Calculated properties

## Cl loss from SiCl4* to give SiCl3* and Cl* on the Si-terminated (110) facet of Mo3Si already carrying 5.9 Si adatoms per nm², 1.35 nm² cell
RPBE//rev-vdW-DF2 results
transition-state energy relative to the separately adsorbed products: 0.92 eV
transition-state energy relative to the gas-phase reactant: 1.65 eV

## SiH3SiH2* → SiH3* + SiH2* on the (110) face of CsCl-type RuSi, Ru/Si-terminated, with an Si precoverage of 8.2 per nm², 0.97 nm² cell
r2SCAN+rVV10//rev-vdW-DF2 results
remark: the same calculation in rev-vdW-DF2 missed its lab check on clean surfaces' barriers; a pose with a barely broken bond is lower; an adsorbed state may be short-lived
transition-state energy relative to the separately adsorbed products: 1.24 eV